Task: estimate the rev-vdW-DF2//r²SCAN+rVV10 result for the reaction Si3H8(g) → Si3H7* + H* (dissociative adsorption) at neighbouring atoms of two dimers in one row (bare Si and bare Si) on clean Si(001)-2x1 (2.36 nm² slab cell) (remark: not checked against measurements).
Answer: adsorption energy before reaction (negative if bound) -0.78 eV and energy of the product at the best site found, relative to the separated reactants -2.13 eV